Computed values

rev-vdW-DF2 predicts that an ordered monolayer of the thiol C11H24S (R-SH → RS* + ½ H2, R = undecyl) on pristine (111) facet of Al (coverage 3.63 molecules nm⁻², 1 per surface cell) (remark: not checked against measurements) has a substrate workfunction (WF) before SAM deposition of 4.27 eV.

optB88-vdW on rev-vdW-DF2 geometries predicts that an ordered monolayer of the thiol C12H26S (R-SH → RS* + ½ H2, R = dodecyl) on pristine (110) facet of Nb (coverage 4.34 molecules nm⁻², 1 per surface cell) (remark: not checked against measurements; noisy by about 0.05 eV) has a substrate workfunction (WF) before SAM deposition of 4.71 eV.